{"compound": "Ca2Cu3", "space_group": "P-3m1", "method": "HSE", "remark": "without LO-TO splitting", "highest Γ-point phonon frequency [cm⁻¹]": 217}
{"compound": "ordered Ti2In0.5Ga0.5", "space_group": "C2/m, monoclinic", "method": "HSE", "remark": "without LO-TO splitting", "highest Γ-point phonon frequency [cm⁻¹]": 298}
{"compound": "Ca2As3PN8", "space_group": "P1, triclinic", "method": "BEEF-vdW", "cell volume per atom [Å^3/atom]": 14}
{"compound": "NaCeOsH6", "space_group": "F-43m, cubic", "system": "at 8 GPa", "method": "r²SCAN", "softest optical mode frequency at q = 0 (negative if unstable) [cm⁻¹]": 157.3}
{"compound": "Li2YScSe2S2", "space_group": "P2/m, monoclinic", "method": "r²SCAN", "E_form [eV/atom]": -2.0}
{"compound": "Ni2C", "space_group": "I4/mcm, tetragonal", "method": "PBEsol+SOC", "mean density of states in a window of roughly ±0.2 eV centred on EF [states/eV per atom]": 0.410}
{"compound": "Rb2Te5", "space_group": "C2/m, monoclinic", "system": "on the lattice of Cs2Te5", "method": "LDA", "calculated E_gap [eV]": 0.0}
{"compound": "Sr2AuO2Br", "space_group": "R-3m, rhombohedral", "method": "BEEF-vdW", "softest optical mode frequency at q = 0 (negative if unstable) [cm⁻¹]": 47.22}
{"compound": "Ba2OsBiO6", "space_group": "R-3", "system": "at 6 GPa", "method": "r2SCAN+SOC", "remark": "not the ground state", "maximum atom-resolved spin moment [μB]": 2.032, "maximum magnitude of the site-projected orbital moment [μB]": 0.077}
{"compound": "Fe2Co3Ge", "space_group": "P-3m1, trigonal", "system": "-3% uniaxial strain along [0001]", "method": "HSE", "cell volume per atom [Å^3/atom]": 12}
{"compound": "Cs3TlF4", "space_group": "R3m", "method": "HSE", "softest optical mode frequency at q = 0 (negative if unstable) [cm⁻¹]": 37.26}
{"compound": "Hf6PtAl2", "space_group": "P-62m, hexagonal", "system": "-2% biaxial strain in the (11-20) plane", "method": "SevenNet-0 (machine-learned potential)", "remark": "without LO-TO splitting", "highest Γ-point phonon frequency [cm⁻¹]": 241}